Relaxed structures from a DFT study of these cases:
- the reaction AlCl3(N2H4)* + N2H4(g) → AlCl3(N2H4)2* at a top Al atom (originally bonded to 3 O) on bare α-Al2O3(0001)
- the reaction AlCl3(N2H4)2* + 3 H* (on O) → Al vacancy holding 3 H + AlCl3(N2H4)2(g) at a top Al atom (originally bonded to 3 O) on bare α-Al2O3(0001)
- the reaction Al* + 3 HCl(g) + 2 N2H4(g) → Al vacancy holding 3 H + AlCl3(N2H4)2(g) at a top Al atom (originally bonded to 3 O) on bare α-Al2O3(0001)
- the etch reaction 1/2 Al2O3(s) + 3 HCl(g) + 2 N2H4(g) → AlCl3(N2H4)2(g) + 1.5 H2O(g) of bulk Al2O3 (R-3c)
- a top Al atom (originally bonded to 3 O) carrying 3 Cl and 1 N2H4 (the surface has 3 H on its O atoms) on bare α-Al2O3(0001)
- a top Al atom (originally bonded to 3 O) carrying 3 Cl and 2 N2H4 (the surface has 3 H on its O atoms) on bare α-Al2O3(0001)

They can include metastable forms and reference structures, such as a clean host or a free molecule. Learned potentials proposed many of the starting structures, and made any amorphous part.

A slab (Al56Cl3H11N4O84), relaxed in r2SCAN+rVV10 with the first 35 atoms held:
158
Lattice="12.5758 0 0 -6.2879 10.891 0 0 0 27.5" pbc="T T F"
Al 0.001 0 6
Al 8.085 1.556 6
Al 3.594 3.112 6
Al -0.897 4.668 6
Al 7.187 6.224 6
Al 2.696 7.78 6
Al -1.796 9.335 6
O 11.002 0.59 6.137
O 1.299 1.069 6.137
O 3.871 1.453 6.137
O 6.511 2.146 6.137
O 9.383 2.625 6.137
O -0.621 3.009 6.137
O 2.019 3.702 6.137
O 4.892 4.181 6.137
O 7.464 4.565 6.137
O -2.472 5.258 6.137
O 0.401 5.737 6.137
O 2.972 6.121 6.137
O 5.612 6.814 6.137
O -4.091 7.293 6.137
O -1.519 7.677 6.137
O 1.121 8.369 6.137
O 3.994 8.848 6.137
O 6.565 9.233 6.137
O -3.37 9.925 6.137
O -0.498 10.404 6.137
O 2.074 10.789 6.137
Al 5.391 1.038 7.002
Al 0.899 2.594 7.002
Al 8.984 4.149 7.002
Al 4.492 5.705 7.002
Al 0.001 7.261 7.002
Al -4.491 8.817 7.002
Al 3.594 10.373 7.002
Al 2.696 0.52 7.284
Al 10.783 2.076 7.281
Al 6.286 3.63 7.284
Al 1.798 5.185 7.286
Al -2.693 6.741 7.279
Al 5.387 8.298 7.283
Al 0.9 9.854 7.283
O 4.269 0.065 8.289
O 6.792 0.565 8.285
O 9.598 0.929 8.275
O -0.219 1.617 8.28
O 2.301 2.106 8.284
O 5.097 2.487 8.286
O 7.868 3.18 8.279
O 10.382 3.675 8.273
O 0.613 4.045 8.277
O 3.388 4.727 8.291
O 5.889 5.222 8.287
O 8.698 5.611 8.277
O -1.111 6.287 8.273
O 1.401 6.785 8.275
O 4.205 7.159 8.278
O 6.972 7.846 8.275
O -3.088 8.341 8.281
O -0.286 8.711 8.272
O 2.48 9.395 8.282
O 5 9.894 8.292
O -4.783 10.263 8.281
Al 0.005 0.007 9.183
Al 8.094 1.561 9.157
Al 3.583 3.103 9.182
Al -0.894 4.669 9.164
Al 7.182 6.233 9.159
Al 2.695 7.772 9.176
Al -1.787 9.336 9.169
Al 5.393 1.035 9.613
Al 0.893 2.594 9.607
Al 9.006 4.153 9.598
Al 4.483 5.704 9.608
Al 0.003 7.259 9.572
Al -4.496 8.817 9.559
Al 3.59 10.366 9.579
O 9.188 2.517 10.45
O 7.493 4.817 10.442
O -0.692 10.288 10.449
O 8.366 0.111 10.466
O 11.171 0.474 10.489
O 1.098 0.957 10.459
O 3.913 1.677 10.526
O 6.669 2.074 10.478
O -0.64 3.222 10.456
O 2.206 3.587 10.45
O 4.728 4.039 10.516
O -2.285 5.151 10.459
O 0.211 5.648 10.471
O 2.965 6.328 10.456
O 5.793 6.703 10.457
O 8.295 7.215 10.488
O -1.506 7.876 10.472
O 1.281 8.254 10.483
O 3.803 8.757 10.48
O 6.597 9.417 10.519
O -3.223 9.801 10.484
Al 6.357 3.712 11.325
Al 10.766 2.076 11.432
Al 1.791 5.162 11.449
Al -2.692 6.723 11.435
Al 2.688 0.525 11.459
Al 5.368 8.28 11.491
Al 0.879 9.873 11.464
Al 8.081 1.572 11.729
Al -0.934 4.671 11.741
Al 7.142 6.213 11.749
Al -1.807 9.336 11.75
Al -0.005 0.039 11.787
Al 3.607 3.081 11.794
Al 2.688 7.763 11.758
Al -4.516 8.822 12.543
O 6.929 0.496 12.561
O 9.591 1.152 12.622
O 2.414 1.99 12.55
O 7.661 3.13 12.559
O 10.466 3.561 12.564
H 8.399 3.771 12.594
O 0.579 4.247 12.595
O 3.178 4.615 12.586
O 6.006 5.078 12.575
O 8.693 5.744 12.565
O -1.318 6.193 12.624
O 1.565 6.654 12.623
O 4.207 7.332 12.596
O 6.773 7.719 12.644
O -2.938 8.203 12.597
O -0.29 8.934 12.625
O 2.277 9.305 12.611
O 5.158 9.792 12.626
O -4.776 10.492 12.637
O -2.213 10.86 12.583
O -0.402 1.575 12.652
Al -0.009 7.266 12.698
Al 3.576 10.375 12.733
Al 0.902 2.627 13.024
Al 4.449 5.698 13.035
Al 5.387 0.876 13.184
O 4.935 2.61 13.19
H 10.566 3.282 13.474
H 8.909 5.943 13.478
H 7.205 3.169 14.183
H 2.865 1.527 14.43
H 2.1 4.03 14.541
H 6.995 5.299 14.717
N 1.741 3.112 14.835
N 2.907 2.279 15.13
Al 4.871 3.009 15.076
N 6.821 3.384 15.127
Cl 4.264 5.315 15.223
Cl 5.445 0.64 15.381
N 7.371 4.699 15.45
H 1.222 3.262 15.696
H 7.254 2.736 15.78
H 2.818 1.899 16.07
H 6.89 4.987 16.3
Cl 4.753 3.085 17.349

A slab (Al56Cl3H11N4O84), relaxed in r2SCAN+rVV10 with the first 35 atoms held:
158
Lattice="12.5758 0 0 -6.2879 10.891 0 0 0 27.5" pbc="T T F"
Al 0.001 0 6
Al 8.085 1.556 6
Al 3.594 3.112 6
Al -0.897 4.668 6
Al 7.187 6.224 6
Al 2.696 7.78 6
Al -1.796 9.335 6
O 11.002 0.59 6.137
O 1.299 1.069 6.137
O 3.871 1.453 6.137
O 6.511 2.146 6.137
O 9.383 2.625 6.137
O -0.621 3.009 6.137
O 2.019 3.702 6.137
O 4.892 4.181 6.137
O 7.464 4.565 6.137
O -2.472 5.258 6.137
O 0.401 5.737 6.137
O 2.972 6.121 6.137
O 5.612 6.814 6.137
O -4.091 7.293 6.137
O -1.519 7.677 6.137
O 1.121 8.369 6.137
O 3.994 8.848 6.137
O 6.565 9.233 6.137
O -3.37 9.925 6.137
O -0.498 10.404 6.137
O 2.074 10.789 6.137
Al 5.391 1.038 7.002
Al 0.899 2.594 7.002
Al 8.984 4.149 7.002
Al 4.492 5.705 7.002
Al 0.001 7.261 7.002
Al -4.491 8.817 7.002
Al 3.594 10.373 7.002
Al 2.698 0.52 7.281
Al 10.781 2.077 7.284
Al 6.289 3.63 7.284
Al 1.797 5.186 7.282
Al -2.695 6.739 7.282
Al 5.388 8.297 7.284
Al 0.9 9.855 7.283
O 4.272 0.058 8.284
O 6.795 0.561 8.284
O 9.6 0.929 8.28
O -0.217 1.618 8.283
O 2.295 2.113 8.272
O 5.103 2.487 8.274
O 7.868 3.18 8.282
O 10.378 3.674 8.275
O 0.608 4.048 8.279
O 3.38 4.731 8.277
O 5.889 5.226 8.28
O 8.692 5.609 8.29
O -1.113 6.288 8.274
O 1.401 6.786 8.277
O 4.205 7.16 8.281
O 6.975 7.843 8.28
O -3.085 8.342 8.284
O -0.283 8.711 8.275
O 2.485 9.394 8.283
O 5.008 9.894 8.298
O -4.779 10.264 8.285
Al 0.013 0.011 9.188
Al 8.09 1.561 9.168
Al 3.588 3.106 9.15
Al -0.908 4.668 9.163
Al 7.173 6.22 9.174
Al 2.697 7.773 9.177
Al -1.78 9.336 9.176
Al -4.488 8.81 9.545
Al 5.397 1.04 9.606
Al 0.891 2.602 9.601
Al 8.977 4.153 9.62
Al 4.487 5.704 9.604
Al 0.006 7.261 9.569
Al 3.599 10.367 9.579
O 8.386 0.104 10.475
O 11.187 0.472 10.494
O 1.107 0.972 10.468
O 3.877 1.671 10.458
O 6.691 2.055 10.474
O 9.195 2.519 10.464
O -0.638 3.225 10.457
O 2.2 3.595 10.452
O 4.713 4.068 10.473
O 7.459 4.791 10.484
O -2.289 5.15 10.464
O 0.21 5.654 10.475
O 2.967 6.329 10.462
O 5.79 6.702 10.464
O 8.3 7.218 10.494
O -1.496 7.879 10.476
O 1.286 8.252 10.488
O 3.814 8.757 10.487
O 6.623 9.413 10.535
O -3.222 9.796 10.497
O -0.687 10.295 10.457
Al 10.778 2.079 11.434
Al 1.79 5.172 11.446
Al -2.686 6.727 11.442
Al 2.705 0.534 11.454
Al 6.274 3.642 11.451
Al 5.379 8.273 11.502
Al 0.896 9.874 11.471
Al 8.102 1.582 11.742
Al 3.617 3.109 11.707
Al -0.934 4.673 11.74
Al 0.011 0.043 11.797
Al 7.145 6.191 11.756
Al 2.696 7.763 11.759
Al -1.792 9.348 11.769
Al -4.51 8.827 12.431
O 4.108 0.001 12.588
O 6.976 0.478 12.583
O 9.619 1.152 12.623
O 2.468 2.014 12.577
O 7.686 3.125 12.626
O 10.481 3.559 12.571
H 8.428 3.761 12.622
O 0.587 4.25 12.588
O 3.182 4.611 12.609
O 6.011 5.109 12.639
O 8.705 5.75 12.574
O -1.311 6.192 12.628
O 1.574 6.652 12.629
O 4.208 7.337 12.614
O 6.788 7.719 12.635
O -2.93 8.214 12.595
O -0.275 8.934 12.63
O 2.291 9.298 12.617
O 5.174 9.793 12.629
O -4.75 10.501 12.627
O -0.377 1.582 12.662
O 5.104 2.671 12.702
Al -0.002 7.266 12.674
Al 3.589 10.372 12.71
Al 5.421 0.989 13.047
Al 0.924 2.636 13.017
Al 4.444 5.705 13.044
H 10.591 3.271 13.478
H 8.919 5.979 13.481
H 3.117 1.983 14.129
H 6.999 3.383 14.163
H 2.167 4.135 14.325
H 6.988 5.49 14.604
N 1.838 3.271 14.791
N 3.05 2.492 15.052
N 6.749 3.619 15.159
Cl 5.468 0.966 15.34
Cl 4.227 5.44 15.32
N 7.348 4.931 15.378
Al 4.864 3.229 15.574
H 2.816 1.785 15.747
H 7.307 2.966 15.709
H 1.424 3.545 15.677
H 6.916 5.307 16.218
Cl 4.75 3.235 17.716

A slab (Al56Cl3H11N4O84), relaxed in r2SCAN+rVV10 with the first 35 atoms held:
158
Lattice="12.5758 0 0 -6.2879 10.891 0 0 0 27.5" pbc="T T F"
Al 0.001 0 6
Al 8.085 1.556 6
Al 3.594 3.112 6
Al -0.897 4.668 6
Al 7.187 6.224 6
Al 2.696 7.78 6
Al -1.796 9.335 6
O 11.002 0.59 6.137
O 1.299 1.069 6.137
O 3.871 1.453 6.137
O 6.511 2.146 6.137
O 9.383 2.625 6.137
O -0.621 3.009 6.137
O 2.019 3.702 6.137
O 4.892 4.181 6.137
O 7.464 4.565 6.137
O -2.472 5.258 6.137
O 0.401 5.737 6.137
O 2.972 6.121 6.137
O 5.612 6.814 6.137
O -4.091 7.293 6.137
O -1.519 7.677 6.137
O 1.121 8.369 6.137
O 3.994 8.848 6.137
O 6.565 9.233 6.137
O -3.37 9.925 6.137
O -0.498 10.404 6.137
O 2.074 10.789 6.137
Al 5.391 1.038 7.002
Al 0.899 2.594 7.002
Al 8.984 4.149 7.002
Al 4.492 5.705 7.002
Al 0.001 7.261 7.002
Al -4.491 8.817 7.002
Al 3.594 10.373 7.002
Al 2.697 0.521 7.284
Al 10.782 2.076 7.281
Al 6.286 3.629 7.284
Al 1.798 5.185 7.286
Al -2.693 6.74 7.279
Al 5.386 8.299 7.283
Al 0.9 9.854 7.283
O 4.267 0.062 8.293
O 6.791 0.563 8.283
O 9.599 0.928 8.274
O -0.219 1.619 8.278
O 2.301 2.106 8.284
O 5.096 2.486 8.285
O 7.868 3.181 8.279
O 10.382 3.677 8.274
O 0.613 4.046 8.277
O 3.389 4.727 8.292
O 5.889 5.221 8.288
O 8.697 5.614 8.28
O -1.112 6.287 8.273
O 1.401 6.785 8.275
O 4.205 7.158 8.278
O 6.973 7.846 8.276
O -3.088 8.343 8.281
O -0.285 8.71 8.271
O 2.482 9.394 8.281
O 5.005 9.893 8.296
O -4.785 10.263 8.282
Al 0.005 0.014 9.187
Al 8.093 1.56 9.157
Al 3.583 3.102 9.184
Al -0.894 4.67 9.166
Al 7.178 6.233 9.163
Al 2.696 7.772 9.176
Al -1.782 9.331 9.174
Al -4.495 8.818 9.54
Al 5.39 1.033 9.612
Al 0.892 2.598 9.608
Al 9.007 4.153 9.6
Al 4.481 5.703 9.61
Al 0.004 7.258 9.574
Al 3.591 10.365 9.581
O 9.189 2.516 10.446
O 2.206 3.589 10.45
O 7.497 4.824 10.446
O -0.697 10.285 10.449
O 8.367 0.11 10.465
O 11.175 0.472 10.488
O 1.096 0.961 10.458
O 3.912 1.677 10.528
O 6.667 2.07 10.468
O -0.642 3.224 10.456
O 4.731 4.037 10.518
O -2.288 5.153 10.463
O 0.209 5.647 10.471
O 2.963 6.328 10.456
O 5.791 6.697 10.458
O 8.294 7.23 10.495
O -1.505 7.877 10.469
O 1.282 8.255 10.481
O 3.805 8.755 10.48
O 6.615 9.408 10.537
O -3.237 9.796 10.499
Al 6.365 3.708 11.317
Al 10.763 2.078 11.431
Al -2.69 6.725 11.44
Al 2.687 0.532 11.467
Al 1.791 5.162 11.451
Al 5.363 8.276 11.502
Al 0.879 9.872 11.462
Al 8.077 1.574 11.731
Al -0.936 4.671 11.743
Al -0.006 0.045 11.797
Al 3.609 3.085 11.798
Al 7.136 6.213 11.76
Al 2.686 7.762 11.757
Al -1.806 9.336 11.762
Al -4.523 8.828 12.394
O 2.41 1.997 12.549
O 7.64 3.118 12.549
O 6.927 0.489 12.553
O 9.589 1.153 12.621
O 10.463 3.561 12.562
H 8.379 3.751 12.621
O 0.578 4.25 12.598
O 3.178 4.618 12.584
O 5.999 5.074 12.586
O 8.685 5.75 12.584
O -1.318 6.193 12.627
O 1.564 6.654 12.623
O 4.202 7.331 12.601
O 6.771 7.726 12.632
O -2.946 8.204 12.588
O -0.288 8.931 12.629
O 2.276 9.304 12.61
O 5.153 9.795 12.625
O -4.773 10.494 12.63
O -2.206 10.867 12.588
O -0.407 1.58 12.655
Al -0.009 7.264 12.712
Al 3.572 10.376 12.738
Al 0.898 2.63 13.026
Al 4.44 5.7 13.053
Al 5.395 0.883 13.187
O 4.922 2.609 13.21
H 10.568 3.279 13.471
H 8.877 6.058 13.473
H 6.758 4.197 14.186
H 2.848 1.507 14.39
H 2.064 4.006 14.624
H 7.365 2.896 14.887
N 1.713 3.067 14.856
N 2.884 2.231 15.121
Al 4.836 2.983 15.094
N 6.706 3.652 15.058
Cl 4.213 5.329 15.241
Cl 5.492 0.669 15.388
H 1.177 3.159 15.715
H 2.794 1.816 16.046
H 6.823 5.369 16.034
N 7.278 4.463 16.127
H 6.879 4.08 16.983
Cl 4.665 3.039 17.362

A slab (Al56Cl3H11N4O84), relaxed in r2SCAN+rVV10 with the first 35 atoms held:
158
Lattice="12.5758 0 0 -6.2879 10.891 0 0 0 27.5" pbc="T T F"
Al 0.001 0 6
Al 8.085 1.556 6
Al 3.594 3.112 6
Al -0.897 4.668 6
Al 7.187 6.224 6
Al 2.696 7.78 6
Al -1.796 9.335 6
O 11.002 0.59 6.137
O 1.299 1.069 6.137
O 3.871 1.453 6.137
O 6.511 2.146 6.137
O 9.383 2.625 6.137
O -0.621 3.009 6.137
O 2.019 3.702 6.137
O 4.892 4.181 6.137
O 7.464 4.565 6.137
O -2.472 5.258 6.137
O 0.401 5.737 6.137
O 2.972 6.121 6.137
O 5.612 6.814 6.137
O -4.091 7.293 6.137
O -1.519 7.677 6.137
O 1.121 8.369 6.137
O 3.994 8.848 6.137
O 6.565 9.233 6.137
O -3.37 9.925 6.137
O -0.498 10.404 6.137
O 2.074 10.789 6.137
Al 5.391 1.038 7.002
Al 0.899 2.594 7.002
Al 8.984 4.149 7.002
Al 4.492 5.705 7.002
Al 0.001 7.261 7.002
Al -4.491 8.817 7.002
Al 3.594 10.373 7.002
Al 2.698 0.521 7.281
Al 10.781 2.077 7.284
Al 6.289 3.631 7.284
Al 1.797 5.186 7.283
Al -2.695 6.739 7.282
Al 5.388 8.297 7.285
Al 0.9 9.855 7.283
O 4.272 0.058 8.285
O 6.795 0.559 8.282
O 9.6 0.928 8.279
O -0.218 1.619 8.283
O 2.295 2.113 8.273
O 5.103 2.486 8.274
O 7.868 3.18 8.282
O 10.378 3.675 8.275
O 0.608 4.049 8.28
O 3.379 4.731 8.277
O 5.889 5.226 8.28
O 8.691 5.61 8.29
O -1.114 6.288 8.274
O 1.401 6.786 8.278
O 4.205 7.16 8.281
O 6.974 7.843 8.28
O -3.085 8.342 8.283
O -0.283 8.711 8.275
O 2.485 9.394 8.284
O 5.008 9.894 8.299
O -4.78 10.264 8.285
Al 0.013 0.013 9.189
Al 8.09 1.561 9.164
Al 3.588 3.107 9.151
Al -0.908 4.669 9.164
Al 7.173 6.22 9.177
Al 2.697 7.773 9.179
Al -1.78 9.335 9.177
Al -4.489 8.81 9.54
Al 5.395 1.039 9.604
Al 0.891 2.604 9.602
Al 8.977 4.152 9.62
Al 4.487 5.704 9.606
Al 0.006 7.261 9.57
Al 3.6 10.366 9.579
O 8.387 0.102 10.477
O 11.185 0.472 10.498
O 1.106 0.974 10.467
O 3.876 1.671 10.458
O 6.69 2.051 10.469
O 9.198 2.515 10.459
O -0.639 3.227 10.458
O 2.2 3.597 10.454
O 4.712 4.066 10.471
O 7.463 4.792 10.486
O -2.292 5.151 10.465
O 0.209 5.655 10.476
O 2.967 6.33 10.463
O 5.79 6.699 10.466
O 8.3 7.221 10.494
O -1.495 7.879 10.476
O 1.286 8.252 10.489
O 3.814 8.756 10.489
O 6.626 9.412 10.537
O -3.225 9.795 10.499
O -0.687 10.295 10.458
Al 10.778 2.081 11.438
Al 6.277 3.637 11.445
Al 1.791 5.174 11.449
Al -2.687 6.728 11.44
Al 2.704 0.537 11.455
Al 5.379 8.271 11.506
Al 0.895 9.873 11.473
Al 8.101 1.583 11.733
Al 3.616 3.113 11.71
Al -0.934 4.676 11.741
Al 0.01 0.046 11.8
Al 7.141 6.189 11.765
Al 2.698 7.761 11.763
Al -1.793 9.348 11.771
Al -4.514 8.831 12.399
O 4.108 0.002 12.585
O 6.979 0.48 12.586
O 9.613 1.155 12.632
O 2.467 2.017 12.579
O 7.689 3.124 12.61
O 10.481 3.561 12.57
H 8.431 3.757 12.604
O 0.587 4.253 12.588
O 3.185 4.615 12.615
O 6.01 5.098 12.637
O 8.701 5.756 12.59
O -1.313 6.195 12.628
O 1.573 6.653 12.63
O 4.209 7.332 12.619
O 6.787 7.723 12.627
O -2.934 8.213 12.592
O -0.276 8.936 12.632
O 2.291 9.297 12.619
O 5.173 9.794 12.628
O -4.75 10.503 12.625
O -0.379 1.584 12.663
O 5.104 2.67 12.698
Al -0.003 7.267 12.672
Al 3.588 10.373 12.704
Al 5.421 0.993 13.041
Al 0.922 2.638 13.02
Al 4.45 5.703 13.063
H 10.575 3.294 13.485
H 8.893 6.084 13.471
H 3.107 1.975 14.135
H 6.73 3.954 14.143
H 2.18 4.129 14.318
H 8.074 2.467 14.642
N 1.837 3.274 14.791
N 3.036 2.478 15.06
N 6.685 3.771 15.164
Cl 5.431 0.937 15.337
Cl 4.255 5.422 15.34
N 7.869 2.991 15.492
Al 4.858 3.172 15.613
H 6.814 4.684 15.597
H 2.782 1.767 15.745
H 1.423 3.559 15.673
H 7.59 2.314 16.195
Cl 4.738 3.155 17.747

A slab (Al56Cl3H11N4O84), relaxed in r2SCAN+rVV10 with the first 35 atoms held:
158
Lattice="12.5758 0 0 -6.2879 10.891 0 0 0 27.5" pbc="T T F"
Al 0.001 0 6
Al 8.085 1.556 6
Al 3.594 3.112 6
Al -0.897 4.668 6
Al 7.187 6.224 6
Al 2.696 7.78 6
Al -1.796 9.335 6
O 11.002 0.59 6.137
O 1.299 1.069 6.137
O 3.871 1.453 6.137
O 6.511 2.146 6.137
O 9.383 2.625 6.137
O -0.621 3.009 6.137
O 2.019 3.702 6.137
O 4.892 4.181 6.137
O 7.464 4.565 6.137
O -2.472 5.258 6.137
O 0.401 5.737 6.137
O 2.972 6.121 6.137
O 5.612 6.814 6.137
O -4.091 7.293 6.137
O -1.519 7.677 6.137
O 1.121 8.369 6.137
O 3.994 8.848 6.137
O 6.565 9.233 6.137
O -3.37 9.925 6.137
O -0.498 10.404 6.137
O 2.074 10.789 6.137
Al 5.391 1.038 7.002
Al 0.899 2.594 7.002
Al 8.984 4.149 7.002
Al 4.492 5.705 7.002
Al 0.001 7.261 7.002
Al -4.491 8.817 7.002
Al 3.594 10.373 7.002
Al 2.701 0.524 7.281
Al 10.778 2.08 7.283
Al 6.289 3.63 7.286
Al 1.797 5.185 7.286
Al -2.693 6.736 7.284
Al 5.385 8.295 7.282
Al 0.9 9.855 7.285
O 4.266 0.049 8.294
O 6.792 0.555 8.286
O 9.597 0.924 8.277
O -0.22 1.623 8.276
O 2.295 2.114 8.271
O 5.1 2.481 8.27
O 7.868 3.182 8.279
O 10.378 3.678 8.275
O 0.608 4.05 8.281
O 3.378 4.733 8.275
O 5.889 5.228 8.275
O 8.693 5.619 8.292
O -1.111 6.288 8.282
O 1.4 6.782 8.283
O 4.204 7.161 8.281
O 6.977 7.844 8.28
O -3.083 8.349 8.287
O -0.278 8.709 8.278
O 2.488 9.389 8.285
O 5.014 9.888 8.296
O -4.782 10.264 8.284
Al 0.007 0.029 9.17
Al 8.086 1.563 9.173
Al 3.59 3.111 9.152
Al -0.908 4.666 9.177
Al 7.166 6.216 9.179
Al 2.696 7.767 9.184
Al -1.764 9.326 9.187
Al -4.486 8.811 9.505
Al 5.393 1.041 9.609
Al 0.894 2.613 9.605
Al 8.983 4.157 9.626
Al 4.483 5.702 9.608
Al 0.01 7.248 9.585
Al 3.591 10.36 9.572
O 9.196 2.514 10.45
O 8.386 0.094 10.484
O 11.185 0.455 10.469
O 1.106 0.969 10.454
O 3.869 1.666 10.458
O 6.693 2.049 10.462
O -0.639 3.228 10.452
O 2.2 3.599 10.453
O 4.715 4.062 10.451
O 7.473 4.808 10.476
O -2.285 5.154 10.474
O 0.217 5.642 10.504
O 2.969 6.334 10.474
O 5.786 6.706 10.461
O 8.304 7.256 10.512
O -1.496 7.882 10.477
O 1.285 8.252 10.492
O 3.817 8.761 10.501
O -3.264 9.788 10.544
O -0.71 10.295 10.476
O 6.656 9.396 10.564
Al 10.768 2.081 11.418
Al 6.29 3.645 11.447
Al 2.697 0.565 11.463
Al 1.794 5.153 11.495
Al -2.671 6.725 11.461
Al 5.374 8.262 11.525
Al 0.887 9.87 11.481
Al 3.604 3.121 11.707
Al -0.003 0.039 11.763
Al 8.092 1.596 11.757
Al -0.915 4.657 11.77
Al 7.148 6.191 11.771
Al 2.686 7.756 11.766
Al -1.798 9.35 11.802
Al -4.515 8.833 12.175
O 4.096 0.015 12.63
O 6.963 0.472 12.585
O 9.615 1.15 12.611
O -0.409 1.574 12.589
O 2.477 2.039 12.594
O 5.109 2.676 12.649
O 7.659 3.112 12.618
O 10.475 3.554 12.564
O 0.598 4.197 12.643
O 3.21 4.625 12.597
O 6.011 5.106 12.602
O 8.706 5.765 12.595
O -1.303 6.185 12.646
O 1.573 6.647 12.646
O 4.198 7.354 12.647
O 6.797 7.738 12.616
O -2.95 8.22 12.591
O -0.281 8.927 12.648
O 2.278 9.29 12.625
O 5.168 9.803 12.63
Al 3.573 10.37 12.648
O -4.767 10.498 12.634
H 8.377 3.761 12.694
Al 0 7.26 12.722
Al 4.463 5.714 13.015
Al 5.426 1.016 13.066
Al 0.914 2.568 13.067
H 10.557 3.262 13.471
H 8.865 6.136 13.466
H 5.061 3.497 14.06
H 2.865 0.825 14.196
H 0.671 0.554 14.436
N 1.086 1.417 14.803
N 4.561 5.297 14.968
N 2.473 1.126 15.11
N 4.883 3.87 15.058
Cl 5.376 1.061 15.357
H 3.659 5.418 15.441
H 5.783 3.769 15.522
H 5.272 5.827 15.465
H 2.529 0.311 15.724
H 0.621 1.717 15.655
Cl 1.92 4.059 15.831
Al 3.579 2.608 15.898
Cl 3.861 2.325 17.984
